Computed values

We ran PBE on InB3Sb4 (Pm) and found that its average of the 4 shortest interatomic distances from the B site is 2.356 Å.
When B6AlSb7 (Cm) is calculated with PBE, the average of the 4 shortest interatomic distances from the B site is 2.313 Å.
When In2BAlN4 (Pm) is calculated with PBEsol, the average of the 4 shortest interatomic distances from the B site is 1.742 Å.
When B3AlP2As2 (Cm) is calculated with PBEsol, the average of the 4 shortest interatomic distances from the B site is 2.059 Å.
We ran PBEsol on B6P3AsSb2 (Pm) and found that its average of the 4 shortest interatomic distances from the B site is 2.086 Å.
When In4BAs2Sb3 (Cm) is calculated with PBEsol, the average of the 4 shortest interatomic distances from the B site is 2.325 Å.
When In4GaBN6 (Cm) is calculated with r2SCAN, the average of the 4 shortest interatomic distances from the B site is 1.626 Å.